Calculated properties

V_O–2H complex near the a-Al$_{2}$O$_{3}$/bixbyite In$_{2}$O$_{3}$(001) interface, 1.9 Å from interface 1 on the amorphous Al$_{2}$O$_{3}$ side; DFT-HSE06 (remark: one site in one model; shallow levels aren't counted; the passivant doesn't stay bonded at the defect; includes a wider rearrangement of the stack); stable net charge for E$_{F}$ anywhere between E$_{v}$ and E$_{c}$ of bixbyite In$_{2}$O$_{3}$: 4 e